DFT results

Task: estimate the r²SCAN result for a Ga atom (bonded to 5 O; 3.88 Å from the defect) (the lower in coupling of 2 such) at an O vacancy (charge 0; the missing O was bonded to 3 Ga; nearest metals Ga at 1.4 Å, Ga at 1.6 Å, Ga at 2.8 Å, Ga at 3.2 Å and Ga at 3.4 Å) in amorphous indium-gallium oxide (1:5 In:Ga) (remark: such values missed their lab check; a learned potential made the glass).
Answer: ⁷¹Ga C_Q 6.8 MHz and asymmetry ηQ of the quadrupole coupling tensor 0.40

Task: estimate the HSE06 on r2SCAN geometries result for a Ga atom (bonded to 5 O at 1.83 to 2.08 Å) in amorphous gallium-zinc oxide (2:1 Ga:Zn) (defect-free, quenched sample 3) (remark: such values missed their lab check; a learned potential made the glass).
Answer: ⁷¹Ga C_Q -18.0 MHz

Task: estimate the HSE06 on r2SCAN geometries result for a Ga atom (bonded to 5 O at 1.90 to 2.09 Å) in amorphous gallium-zinc oxide (1:1 Ga:Zn) (defect-free, quenched sample 7) (remark: such values missed their lab check; a learned potential made the glass).
Answer: ⁷¹Ga C_Q -19.2 MHz

Q: What does HSE06 on r2SCAN geometries give for a Ga atom (bonded to 4 O at 1.84 to 1.89 Å) (the lower in coupling of 2 such) in amorphous In-Ga-Zn-O (In:Ga:Zn = 1:4:1) (defect-free, quenched sample 3) (remark: such values missed their lab check; a learned potential made the glass)?
A: The ⁷¹Ga C_Q is 10.5 MHz.